r2SCAN meta-GGA predicts that ordered ScIn0.5Ga0.5O3 (#148) has a mixing enthalpy with respect to R-3 ScInO3 and R-3 ScGaO3 of 4.703 meV/atom.